DFT results

Crystal  Space group  Case  Theory  Atomic volume [Å³ per atom]
tetragonal Ca2 O6 Sc1 Ta1  P4/mmm  -  MACE-MPA-0 (machine-learned potential)  13.2
AlTi<sub>4</sub>MgC<sub>2</sub>  P-6m2  -  SOGGA  14.3
Bi<sub>2</sub>In<sub>2</sub>Se<sub>5</sub>  P-3m1  -1.5% equibiaxial strain in (0001)  r2SCAN+D3(BJ)  26.8
In<sub>2</sub>CuPtTi<sub>2</sub>  P-6m2  -  DFT-r2SCAN  17.0
Ga<sub>2</sub>Ag<sub>2</sub>GeO<sub>6</sub>  C2/m  -  SCAN  12.6
half-Heusler CoTiSb  F-43m  +1.5% equibiaxial strain in (001)  DFT-PBEsol  16.7
Zn<sub>2</sub>Cs<sub>2</sub>AsP  C2/m  -  DFT-r2SCAN  29.5
NSe<sub>2</sub>  Im-3  -  rVV10  23.6